First-principles data

alpha-quartz silica, P_{Si}–F_{i} complex, charge +1, spin 1/2, about C1 symmetry, nucleus: O with 2 Si at 1.60 to 1.61 Å, 2.58 Å from the atom with the most spin by HSE06 hybrid DFT (remark: HSE06, which gave the structure, may spread the hole too far) -> Fermi contact hyperfine coupling a_iso of ¹⁷O -7.71 MHz, ¹⁷O dipolar hyperfine coupling T (A∥ = a_iso + 2T) -5.49 MHz, nuclear quadrupole coupling constant of ¹⁷O -5.32 MHz, EFG asymmetry parameter η 0.04, integrated spin magnetization in the atom's Voronoi volume 0.029 electrons, s-orbital spin population in the atom's PAW sphere 0.001 electrons